amorphous Si2N2O with 1.7 NH2, 3.4 OH and 3.4 NH per nm², reaction NH2* + aniline → NHPh* + NH3 (surface group's replacement), computational cell spanning 1.18 nm^2 by HSE06-D3(BJ)//r2SCAN+rVV10 (remark: one patch of a glass that a learned potential made) => calculated energy gap of the unreacted thin slab including surface states 5.19 eV, highest occupied level of the slab relative to the vacuum level before the reaction -6.25 eV, vacuum-referenced LUMO level of the slab prior to the reaction -1.06 eV
CH3C(O)OOH + SiHF2(GeH3) → CH3COOH + SiF2(OH)(GeH3) (in water), 1 M undissociated species in pure water, implicit solvent only by r2SCAN-D4/SMD//B3LYP-D4 (remark: checked against only a few measurements) => ΔG_rxn at 25 °C -443.1 kJ/mol